First-principles data

With PBE0-D3(BJ)/SMD//B3LYP-D4 with no outer waters, we obtain for the reaction of [Cu(H2O)4]⁺ with C5H10NO2S⁻ in water yielding dissolved [Cu(C5H10NO2S)(H2O)2] plus 2 H2O (ligand, in any protonation state: L-methioninate) (remark: the same calculation in ωB97M-V/SMD missed its lab check; the method's mean absolute error on like measurements is 10.0 log units) a decadic logarithm of the complexation constant at 25 °C of 15.7. With HSE06 ΔSCF on r2SCAN geometries, we obtain for an O atom (of a hydroxyl; neighbours Ga at 1.89 Å (which has 4 O), In at 2.16 Å (5 O), In at 2.61 Å (6 O); H at 1.040 Å; 1.04 Å from the defect) at interstitial H (charge +1; as a hydroxyl; nearest metals Ga at 2.4 Å, Ga at 2.7 Å, In at 2.8 Å, In at 2.8 Å and In at 2.8 Å) in amorphous In-Ga-O with In:Ga = 1:1 (remark: a learned potential made the glass; without the cell's charged background, about 0.2 eV higher per unit of positive charge) a ΔEB(O 1s) with respect to the pristine-film O average of 1.59 eV. With HSE06 on r2SCAN geometries, we obtain for an O atom (bonded to 2 Ga and 1 Zn; 3.75 Å from the defect) at an O vacancy holding one H (charge +1; as H on metal; the missing O was bonded to 3 Ga; nearest metals Ga at 1.6 Å, Ga at 2.7 Å, Ga at 3.2 Å, Ga at 3.4 Å and Zn at 3.4 Å) in amorphous Ga-Zn-O with Ga:Zn = 2:1 (remark: such values missed their lab check; a learned potential made the glass) a C_Q (e²qQ/h) of ¹⁷O of 5.29 MHz. Calculations on gaseous WF3Cl (name: chlorotrifluorotungsten) with binary-encounter-Bethe (BEB) theory on G0W0 levels//ωB97X-D3(BJ) (remark: not checked against measurements; a ground state's spin is unsure) yield a total electron ionization (EI) cross-section maximum of 11.1 Å² and an electron energy at which the ionization cross section peaks of 92 eV. Calculations on an O atom (bonded to 4 Zn; 3.51 Å from the defect) at an O vacancy holding one H (charge +1; as H on metal; the missing O was bonded to 3 Zn; nearest metals Zn at 1.7 Å, Zn at 1.8 Å, Zn at 2.7 Å, Zn at 2.9 Å and Zn at 3.2 Å) in amorphous In-Zn-O with In:Zn = 1:2 with HSE06 on r2SCAN geometries (remark: such values missed their lab check; a learned potential made the glass) yield a C_Q (e²qQ/h) of ¹⁷O of 2.39 MHz. Calculations on I migration by the interstitial mechanism in TiC (space group Fm-3m) (at rest I takes a site of C and pushes that atom out) with r2SCAN+rVV10 on rescaled r2SCAN geometries (remark: not checked against measurements; the small cell strains the interstitial, raising its energy; the small cell strains the saddle, raising its energy; a lower path may have been missed) yield an Em (3D diffusion, without ZPE) of 5.91 eV and a 3D diffusion barrier with r2SCAN zero-point correction of 5.90 eV. With rev-vdW-DF2, we obtain for an ordered monolayer of the carboxylic acid C7H5F9O2 (R-COOH → RCOO* + ½ H2, R = 1H,1H,2H,2H-perfluorohexyl) on adsorbate-free RuAl(110) (coverage 2.28 molecules nm⁻², 2 per surface cell) (remark: not checked against measurements; r2SCAN+rVV10's magnetism here may be an artefact) a ΔE_rxn per molecule (vs uncoated surface + gas, negative if favourable) of -1.69 eV, an energy change per unit area on reaction of the gas with the uncoated surface (negative if energy is released) of -3.9 eV/nm² and a surface work function prior to functionalisation of 4.95 eV. With BEEF-vdW on rev-vdW-DF2 geometries, we obtain for an ordered monolayer of the phosphonic acid C8H19O3P (R-PO(OH)2 → RPO3* + H2, R = octyl) on bare Pt(111) (remark: not checked against measurements; a small difference, which magnifies errors) a grafting energy per additional molecule between grafting densities of 3.75 and 4.28 nm⁻² (negative = favourable) of 0.7 eV and a grafting energy per additional molecule between grafting densities of 4.28 and 5.00 nm⁻² (negative = favourable) of 1.6 eV. Calculations on palladium at the Σ19 (116)[1-10] symmetric tilt boundary of body-centered cubic Mo (substitutional at the most compressed Mo site, one solute per 0.61 nm²) with r2SCAN (remark: this method missed its lab check) yield an E_seg relative to a substitutional site in bulk Mo (negative if bound) of -1.16 eV. With r2SCAN on HSE06 geometries, we obtain for Lu replacing Hf complexed with Sc replacing Hf (Lu(Hf)–Sc(Hf)) in monoclinic hafnium(IV) oxide (space group P2_1/c) (charge -1, spin 1/2, about C1 symmetry, nucleus: Sc with 7 O at 2.06 to 2.25 Å, part of the defect, 2.1 Å from the atom with the most spin) (remark: transition-metal guests' couplings missed their lab check; this charge is never the stable one) an isotropic ⁴⁵Sc hyperfine coupling constant A_iso of -17.2 MHz and an axial ⁴⁵Sc HFC parameter b (A∥ = A_iso + 2b) of 0.44 MHz. Calculations on an In atom (bonded to 5 O; 2.74 Å from the defect) at an O vacancy with one H 3.4 Å away (charge +1; as H on metal; the missing O was bonded to 1 In and 3 Ga; the metals nearest to the vacant site are Ga at 1.8 Å, Ga at 2.0 Å, Ga at 2.2 Å, In at 2.7 Å and Ga at 3.3 Å) in amorphous In-Ga-O with In:Ga = 1:2 with HSE06 on r2SCAN geometries (remark: such values missed their lab check, which had only other elements; a learned potential made the glass) yield a ¹¹⁵In NMR quadrupolar coupling parameter C_Q of 263 MHz. Calculations on CdTe (F-43m) at a substitutional Na doping level of 4.5×10²⁰ cm⁻³ (Cd-site dopant fraction x = 3.12%) (neutral dopants in a periodic supercell, lattice constants fixed at the undoped r2SCAN+rVV10 values, without SOC) with LAK on r2SCAN geometries (remark: not checked against measurements) yield an energy shift of the top of the valence band on doping, with the cores of the host atoms lined up of 0.044 eV, a valence-band-edge spectral weight after doping of 98 %, an atom-projected weight of Na at the valence band edge EV of 0.1 %, a doping-induced conduction band edge shift (aligned at the host cores) of 0.089 eV, a band-unfolding weight of the CBM state of 96 % and a Na contribution to the conduction band minimum of 0.2 %. With HSE06, we obtain for Mn on Ga's site next to Sc on Ga's site in wurtzite GaN (space group P63mc) (charge +1, spin 3/2, about Cs symmetry, nucleus: Ga with 4 N at 1.92 to 1.97 Å, 3.24 Å from the atom with the most spin, mean of 2 alike) a ⁶⁹Ga quadrupolar coupling constant CQ of 16.0 MHz, an asymmetry parameter η of 0.63, a Voronoi spin population of the atom of 0.011 electrons, a s contribution to the site's PAW-sphere spin magnetisation of 0.003 electrons and an atomic p spin population ρp (PAW sphere) of 0.007 electrons. With HSE06, we obtain for an O atom (bonded to 2 Si at 1.70 to 1.73 Å and 1 Zr at 2.31 Å; 3.8 Å from the defect's centre; 0.2 Å into the amorphous ZrO2 from the interface) at an O vacancy (charge +2; 3.1 Å into the amorphous SiO2 from the interface) in a stack of non-crystalline ZrO2 layer over a non-crystalline SiO2 underlayer (remark: one small model of the interface) a ground-state IAO charge of O of -0.90 e. Calculations on Ni2Al3 (space group P-3m1) (D5₁₃, tension along [0001] with the transverse and shear stresses relaxed to zero) with r2SCAN (remark: this method missed its lab check) yield a theoretical tensile strength, taken at the first true-stress peak of 24.5 GPa and an ideal strength to Young's modulus ratio of 0.082. Calculations on SiH3Cl* → SiH2Cl* + H* on I-precovered, Si-terminated tetragonal MoSi2(112) (5.6 I/nm²) (A = 1.24 nm²) with harmonic transition-state theory on rev-vdW-DF2 (remark: this method missed its lab check on clean surfaces' barriers; the surface itself rearranges; the layer rearranges into a higher form than its reference, and a lower one may exist; the search may have missed a lower arrangement of the layer) yield a log10 of the forward rate constant in s⁻¹ at 200 °C of -1.0, a log10 of the forward rate constant in s⁻¹ at 300 °C of 1.2, a log10 of the forward rate constant in s⁻¹ at 400 °C of 2.7 and a log10(reaction probability per collision from the gas) at 300 °C, site blocking by the layer ignored of -12.0. Calculations on a C atom (bonded to 2 H and 2 C; one of 2 alike) of intact adsorbed BuOH on adsorbate-free Co (0001) facet (adsorbed at a surface density of 1.19 × 10¹⁴ per cm²) with r2SCAN ΔSCF on r2SCAN+rVV10 geometries (remark: not checked against measurements) yield an initial-state part of the C 1s shift (relative to C bonded to 2 H and 2 C in gaseous BuOH, a mean over 2 such atoms, after adding the adsorbate-free surface's work function) of 1.46 eV. With HSE06 ΔSCF on r2SCAN geometries, we obtain for Mg replacing Ga complexed with a vacant P site (Mg(Ga)–Va(P)) in zinc-blende gallium monophosphide (charge +2, atom: Mg with 3 P at 2.41 Å, part of the defect) (remark: such values missed their lab check, which had only other elements; one k-point can split like atoms by about 0.3 eV; the frozen core may make Mg's shifts 10 to 20% too large) a Mg 2p BE shift referenced to the magnesium-on-gallium defect with charge -1 of 1.71 eV. Calculations on the gas-phase abstraction reaction of H atoms with CoH(PF3)4 to give Co(PF3)4 and H2 with ωB97X-D3(BJ) yield a ΔS‡ (298 K, 1 bar, doublet path, vs. separated reactants) of -66.0 J/(mol K) and a ZPVE term in the enthalpy barrier for the doublet channel with respect to infinitely separated reactants of 8.4 kJ mol⁻¹. Calculations on the elementary step CCCH2CC(O)O* + * → CCH2CC(O)O* + C* on Ir(100) with rev-vdW-DF2 yield a C–C distance at the transition state (breaking bond) of 1.95 Å, a ν‡ (magnitude of the imaginary frequency, fixed slab) of 321 cm-1, a transition-state net Bader charge of the adsorbate of -1.33 e and a ZPVE correction to the forward barrier height of -0.06 eV. With PBEsol on r2SCAN geometries, we obtain for the recoil ejection of Cl from the surface of pristine Ge(100) in the p(2×2) buckled-dimer reconstruction after an uptake of 4.7 Cl atoms nm⁻² (chlorine at the very top of the slab, attached through 1 Cl–Ge bond, recoiling perpendicularly outward, 0 K, 1.28 nm² cell) (remark: the same calculation in r2SCAN missed its lab check on differences between elements' cohesive energies) an energy to remove a neutral Cl atom to infinity without relaxation of 3.79 eV. With LDA on r2SCAN+rVV10 geometries, we obtain for a free-standing (010) slab of polar orthorhombic (Pca21) HfO2 with 6 cation layers (polar axis c, 2×1 cell, bare, doped with 1 La for Hf and 1 interstitial H per 53 Å² cell, dopants in the outermost cation layer at the face with the higher vacuum level before doping) (remark: the same calculation in r2SCAN+rVV10 missed its lab check) a seg. energy w.r.t. mid-film (negative means favorable) of -1.804 eV per La. Calculations on the band of the O-H stretch of hydrogen-bonded OH bonded to Si (one mode per cell) at the reacting site after the step Ta-O-H* + HfCl4 → Ta-O-HfCl3* + HCl (earlier: TaCl5 binds at O-H and loses Cl as HCl, then H2O replaces the grafted group's Cl with OH, releasing HCl (four times)) on hydroxylated α-cristobalite SiO2(101) (single silanols, 4.9 OH/nm²) (simulation cell of 1.6 nm²) with r2SCAN+rVV10 (remark: such values missed their lab check in r2SCAN+rVV10; the product may have lower forms) yield a ν̃_harm of 3489 cm-1 and a harmonic frequency with H replaced by D of 2545 cm-1. Calculations on wurtzite-type AlN containing O at 6.25% of anion sites and charge-balancing cation vacancies at 2.08% of cation sites ((0001) film at +3% biaxial strain, Al47N45O3 cell, uniform polarization reversal through the layered hexagonal structure) with r2SCAN+rVV10 yield a transition-state cell volume normalized per cation site of 18.75 Å^3, an axial ratio c/a at the transition state of 1.325 and a calculated band-gap energy (at the transition state) of 4.16 eV.